First-principles data

Crystal	Method	Remark	E<sub>ads</sub> (vs. isolated atom, negative = bound) [eV]
Ge/ZrN(100) (single adatom, bare surface)	RPBE	not checked against measurements; the program warned about an electronic state	-3.517
zinc adatom on iron (100)	r2SCAN+rVV10	this method missed its lab check on metal adatoms	-1.579
gallium adatom on zinc (0001)	r2SCAN+rVV10	this method missed its lab check on metal adatoms	-2.001
a single W adatom on Ta(110) with Zr in a quarter of its top layer	r2SCAN+rVV10	this method missed its lab check on metal adatoms; the slab's magnetism may be an artefact; the added element's arrangement is assumed	-6.605
yttrium adatom on titanium (0001)	RPBE	the same calculation in r2SCAN+rVV10 missed its lab check on metal adatoms	-4.177
phosphorus adatom on ruthenium (0001)	DFT (PBEsol)	not checked against measurements	-6.065
gallium adatom on aluminum (100)	RPBE	the same calculation in r2SCAN+rVV10 missed its lab check on metal adatoms	-2.439
isolated Ag adatom on Cu(111) under 1.5% biaxial tensile strain	RPBE	the same calculation in r2SCAN+rVV10 missed its lab check on metal adatoms	-1.823
single zinc adatom on the (111) surface of TiN with a full monolayer of fluorine where the next nitrogen layer would be	RPBE	the same calculation in r2SCAN+rVV10 missed its lab check on metal adatoms; an idealized termination	-0.023
one Ru atom adsorbed on two Co monolayers grown pseudomorphically on Rh(111)	DFT (PBEsol)	the same calculation in r2SCAN+rVV10 missed its lab check on metal adatoms; it's partly embedded in the top layer; functionals disagree on its spin; the added element's arrangement is assumed	-6.096
lone B adatom on an octahedrally coordinated (1T) HfS<sub>2</sub> monolayer	rev-vdW-DF2	not checked against measurements	-3.442
palladium adatom on gold (111)	DFT (PBEsol)	the same calculation in r2SCAN+rVV10 missed its lab check on metal adatoms	-3.237